DFT results

Within r2SCAN, an O atom (bonded to 1 In, 1 Ga and 2 Zn; 2.72 Å from the defect) at an O vacancy (charge +2; the missing O was bonded to 1 Ga and 3 Zn; nearest metals Ga at 2.3 Å, Zn at 2.6 Å, Zn at 3.1 Å, Zn at 3.5 Å and Ga at 3.6 Å) in amorphous InGaZnO4 of low density (5.53 g/cm³) (remark: such values missed their lab check; a learned potential made the glass; the sign means little, as η is near 1) is found to have a NQCC C_Q for ¹⁷O of -3.79 MHz and an EFG asymmetry parameter η of 0.95.